Task: estimate the r2SCAN+rVV10 result for a single Ti adatom on the Mo(211) surface (remark: the program warned about an electronic state; the slab's magnetism may be an artefact).
Answer: energy change on exchange with a surface atom 0.035 eV

Task: estimate the r2SCAN+rVV10 result for a single Al adatom on the Pt(100) surface.
Answer: energy change on exchange with a surface atom 0.387 eV

Q: What does r2SCAN+rVV10 give for an adsorbed W monomer on compressively strained Cu(110) (3%, biaxial) (remark: the adatom is metastable, as it's lower once it enters or rearranges the surface; the adatom is partly embedded, or the surface buckles under it)?
A: The energy change on exchange with a surface atom is -0.229 eV.